First-principles data

## tetragonal InSrBa2 (P4mm), point defect V_Sr×, 32-atom cell, μi = μi(pure element)
PBEsol results
E_form: 1.63 eV

## trigonal Pt3SnSSe7 (P3m1), point defect V_Pt× (site 1 of 3), 36-atom cell, μi = μi(pure element)
MS1 results
remark: doubtful: it includes the strain energy of another functional's geometry
E_form: 3.34 eV

## Y3Zn2Si4 (C2/m), neutral Y interstitial, 27-atom cell, from the pure elements
r2SCAN results
E_form: 4.56 eV

## rhombohedral KIBr2 (R-3m), point defect V_Br×, 28-atom cell, μi = μi(pure element)
r2SCAN results
E_form: 1.45 eV

## tetragonal AlCuRh14 (P4/mmm), point defect V_Rh× (site 1 of 5), 32-atom cell, μi = μi(pure element)
r2SCAN results
E_form: 1.67 eV

## tetragonal Cu3Ag2 (P4_2/m), point defect Ag_Cu× (next to 6 Ag and 6 Cu), supercell of 30 atoms, under silver-rich conditions
vdW-DF2 results
remark: doubtful: it includes the strain energy of another functional's geometry
E_form: 1.16 eV

## MgPt6Al (P4/mmm), neutral Mg-on-Pt antisite (next to 4 Al and 8 Pt), 32-atom cell, from the pure elements
PBEsol results
E_form: -0.80 eV

## orthorhombic ZnCaBaSe3 (Cmcm), point defect V_Se× (6-fold site), 36-atom cell, μi = μi(pure element)
r2SCAN results
E_form: 3.97 eV

## Sn3GeSi8 (P3m1), neutral Si vacancy (site 3 of 8), 48-atom cell, from the pure elements
LDA results
remark: doubtful: it includes the strain energy of another functional's geometry
E_form: 1.69 eV

## orthorhombic FeTi3 (Cmcm), point defect V_Ti× (14-fold site), supercell of 24 atoms, under iron-rich conditions
HSE06 results
remark: doubtful: it includes the strain energy of another functional's geometry
E_form: 2.95 eV

## hexagonal ZrLa3Sb5 (P6_3/mcm), point defect V_La×, 36-atom cell, μi = μi(pure element)
vdW-DF2 results
remark: doubtful: it includes the strain energy of another functional's geometry
E_form: 3.15 eV

## Mg3Y2Co2 (Cmmm), neutral Y-on-Co antisite, 35-atom cell, from the pure elements
PET-OMat-S (machine-learned potential) results
E_form: 1.99 eV

## FePt9Ga2 (P4/mmm), neutral Ga-on-Pt antisite (site 3 of 4), 48-atom cell, from the pure elements
PET-OMat-S (machine-learned potential) results
remark: not the ground state
E_form: -0.72 eV

## trigonal Ga2Cu2ScMg (P-3m1), point defect V_Mg×, 36-atom cell, μi = μi(pure element)
r²SCAN+rVV10 results
E_form: 2.04 eV

## rhombohedral ordered Mg0.5Hg0.5S (R-3m), point defect V_Mg×, 28-atom cell, μi = μi(pure element)
LDA results
remark: doubtful: it includes the strain energy of another functional's geometry
E_form: 5.93 eV

## tetragonal Al3In2As4Sb (I-4m2), point defect Li_i×, 30-atom cell, μi = μi(pure element)
HSE06 results
remark: doubtful: it includes the strain energy of another functional's geometry
E_form: 0.51 eV